First-principles data

1. orthorhombic Sr2MnPt3Si4 [C222], Pd(Pt) (4-fold site), site fraction 1/9: PBEsol substitution energy 0.48 eV
2. rhombohedral TaNb2WS8 [R3m], Br(S) (site 5 of 8), site fraction 1/24: r²SCAN+D3(BJ) substitution energy -0.09 eV
3. RbSr2BiO5 [Immm], S substituting for O (6-fold site), 1 in 20: HSE06 (remark: doubtful: it includes the strain energy of another functional's geometry) substitution energy 3.66 eV
4. TiCr2 [Fd-3m], Mo substituting for Cr, 1 in 16: MACE-MPA-0 (machine-learned potential) substitution energy 0.31 eV
5. tetragonal La4PdZn [P4/mcc], In(Pd), site fraction 1/4: PET-OMAD-S (machine-learned potential) (remark: doubtful: it relaxed to a cell whose proportions differ from the given one's by over 8%) substitution energy 0.51 eV
6. Sr2ZnTeO6 [C2/m], Ag substituting for Zn, 1 in 4: r²SCAN substitution energy 3.99 eV
7. orthorhombic Ba2Ag4InSn3 [C222], Cd(Sn) (5-fold site), site fraction 1/9: r²SCAN substitution energy 0.44 eV
8. orthorhombic SrAuAg [Pnma], La(Sr), site fraction 1/8: r²SCAN+SOC (remark: doubtful: it includes the strain energy of another functional's geometry) substitution energy -0.11 eV
9. monoclinic Hf4S2Se5Te [Pm], As(Se) (site 4 of 5), site fraction 1/20: r²SCAN (remark: doubtful: it includes the strain energy of another functional's geometry) substitution energy 2.34 eV
10. trigonal titanium disilicide [P3212], Ir(Ti), site fraction 1/9: rMS-RPBEl (remark: doubtful: it includes the strain energy of another functional's geometry) substitution energy 0.27 eV
11. tetragonal NbNi2Si2 [I4/mmm], Co(Ni), site fraction 1/10: r²SCAN+rVV10 substitution energy 0.27 eV
12. ZrTiSe2Te2, P(Te) (site 4 of 4) in a sheet, site fraction 1/12: HSE06 (remark: doubtful: it includes the strain energy of another functional's geometry) substitution energy 0.88 eV
13. hexagonal CoNiAl6 [P-6m2], Fe(Ni), site fraction 1/4: PBEsol substitution energy -0.64 eV
14. orthorhombic TiTaNbMo6 [Fmm2], Zr(Nb), site fraction 1/4: PET-MAD-S 1.6 (machine-learned potential) substitution energy 0.49 eV
15. cubic Sc6Al2O [Fm-3m], N(O), site fraction 1/4: PBEsol substitution energy 1.97 eV
16. monoclinic rhenium dioxide trifluoride [P21/c], Cl(O) (site 2 of 2), site fraction 1/16: rVV10 substitution energy 1.59 eV